DFT results

formula  symmetry  case  method  remark  ∫(ρ↑ − ρ↓) dV over the atom's Voronoi cell [electrons]
ferroelectric orthorhombic hafnia  -  tantalum on the hafnium site, charge -2, spin 1/2, about C1 symmetry, nucleus: Hf with 7 O at 2.07 to 2.21 Å, 3.51 Å from the atom with the most spin  DD-PBE0 on HSE06 geometries  this charge is never the stable one; the electron may be partly the host's own  0.004
4H-SiC  P63mc  Al on Si's site next to Al on Si's site, 4H polytype, charge -1, spin 1/2, on the hexagonal site of Si and the hexagonal site of Si, about Cs symmetry, nucleus: Si with 4 C at 1.83 to 1.90 Å, 1.83 Å from the atom with the most spin, mean of 2 alike  r2SCAN on HSE06 geometries  -  0.000